Formula  System  Functional  Remark  Result
HCOOH* → CHOH* + O* on Ru(0001) precovered with 0.6 cymene nm⁻²  1.59 nm² cell, cymene: p-cymene  r2SCAN+rVV10//rev-vdW-DF2  not checked against measurements; an adsorbed state may be short-lived  reaction energy (each species adsorbed separately) -0.72 eV
amorphous indium-zinc oxide (5:1 In:Zn)  In atom (bonded to 6 O; 3.92 Å from the defect) at an O vacancy with one H 3.7 Å away (charge -1; as H on metal; the missing O was bonded to 3 In; the metals nearest to the vacant site are In at 1.9 Å, In at 2.0 Å, In at 2.4 Å, In at 2.7 Å and Zn at 4.0 Å)  r2SCAN  such values missed their lab check, which had only other elements; a learned potential made the glass; the structure isn't a minimum in HSE06; it may ionize in a larger cell; metals trap two of the electrons, and in HSE06 such forms are almost never as stable as charge +1  quadrupole coupling C_Q of ¹¹⁵In 139 MHz; field-gradient asymmetry η 0.08
transfer of one chlorine atom from SiHCl3* to the surface, leaving SiHCl2*, on Co/Si-terminated CoSi(100) at an initial coverage of 20.5 Co* per nm²  periodic surface cell of 1.17 square nanometres  harmonic transition-state theory on rev-vdW-DF2  this method missed its lab check on clean surfaces' barriers; an adsorbed state may be short-lived; further bonds break past the saddle  log10 of the backward rate constant in s⁻¹ (300 °C, per site at unit coverages) -10.3
dissociation of Mo(N(CH3)2)4* into Mo(CH3NCH2)(N(CH3)2)3* and H* on Mo(110) with 14.3 preadsorbed Al atoms per nm²  periodic surface cell of 1.75 square nanometres  RPBE//rev-vdW-DF2  the barrier may be too high, as the path starts above the reactants' lowest state; it binds differently on the clean surface  energy of the transition state less that on the clean surface, both relative to the gas 1.38 eV
self-trapped holes (a peroxide at charge +2) in amorphous Ga-Zn oxide (Ga:Zn = 1:1)  on atoms within a few Å of an O site at the top of the valence band, originally bonded to Ga at 1.85 Å, Zn at 1.92 Å, Zn at 2.04 Å  HSE06 (relaxed in HSE06)  a learned potential made the glass; not checked against measurements, and a related check on crystals missed; one site in one model; a lower form of another sort isn't counted  transition level below conduction band (+2/+1) 1.56 eV; transition level below conduction band (+1/0) 2.58 eV; transition level above valence band (+2/+1) 1.61 eV; transition level above valence band (+1/0) 0.59 eV
amorphous In-Ga-Zn oxide (In:Ga:Zn = 3:2:1)  In atom (with a share of the trapped electrons; neighbours O at 2.13, 2.21, 2.41 and 2.52 Å; nearest metal In at 2.87 Å; 5.37 Å from the defect) at interstitial H (charge -1; as a hydroxyl; nearest metals Ga at 2.3 Å, Zn at 2.6 Å, In at 2.7 Å, Ga at 2.7 Å and Ga at 3.0 Å)  LAK on r2SCAN geometries  such values missed their lab check, which had only other elements; a learned potential made the glass; it may ionize in a larger cell; metals trap two of the electrons, and in HSE06 such forms are almost never as stable as charge +1; the sign means little, as η is near 1  quadrupole coupling C_Q of ¹¹⁵In -245 MHz; field-gradient asymmetry η 0.93
Ir(CH2CHCH2)(CO)3* dissociation into Ir(CH2CHCH2)(CO)2* and CO* on Ir(211) with 2.2 preadsorbed CH2CHCH2 per nm²  periodic surface cell of 1.82 square nanometres  optB88-vdW//rev-vdW-DF2  the same calculation in rev-vdW-DF2 missed its lab check on clean surfaces' barriers  energy of the transition state relative to the gas-phase reactant -3.06 eV
diffusion of the pair of substitutional Sn and a vacancy on Ni sites along the (011) twin boundary in MnP-type NiSi  -  r2SCAN  not checked against measurements; the defect's lowest form includes an antisite, and might come apart; a path might leave an antisite behind  migration barrier (along [100]) 1.83 eV; migration barrier (along [01-1]) 2.49 eV; migration barrier in the easiest direction minus the bulk's -0.65 eV; migration barrier in the easiest direction minus the bulk's, plus the segregation energy -1.46 eV